Calculated properties

crystal, symmetry, case, theory, change in net magnetic moment per vacancy [Bohr magnetons]
CaRuO₄, Pbcn, neutral O monovacancy (V_O), r2SCAN meta-GGA, 2
Sc5HfN6, C2/m, neutral N vacancy, r2SCAN meta-GGA, 0.00
LiPdAu2O4, C2/m, neutral O vacancy, r2SCAN meta-GGA, 0.00
Ba₂CaWO₆, I4/m, neutral O monovacancy (V_O), r2SCAN meta-GGA, 0.00
Ruddlesden-Popper Ca₃Ru₂O₇, -, neutral O monovacancy (V_O), r²SCAN+U, 0.00
kesterite-type Cu₂MgSnSe₄, -, neutral Se monovacancy (V_Se), r2SCAN meta-GGA, 0.00
Ba₂NiScAsO₃, P4/nmm, neutral O monovacancy (V_O), r2SCAN meta-GGA, 0.75
MnCoAl₂, P4/mmm, neutral Mn monovacancy (V_Mn), r2SCAN meta-GGA, -2.7
Mn₅Co₆Ge, Immm, neutral Co monovacancy (V_Co), r2SCAN meta-GGA, 2.92
SrPdIn2, Cmcm, neutral Sr vacancy, r2SCAN meta-GGA, 0.00
Ag₂GeTeS₂, Imm2, neutral Te monovacancy (V_Te), r²SCAN+rVV10, 0.00
LaRhGe2, Cmcm, neutral La vacancy, r2SCAN meta-GGA, 0.00
YCuTe₂, P3m1, neutral Cu monovacancy (V_Cu), r2SCAN meta-GGA, 0.00
InGeS₃, P3̄1m, neutral S monovacancy (V_S), r²SCAN+rVV10, 0.00
GaSe₂, P1̄, neutral Se monovacancy (V_Se), r²SCAN+D4, 0.00
ZrTi₂N₄, Pnma, neutral N monovacancy (V_N), r2SCAN meta-GGA, 0.00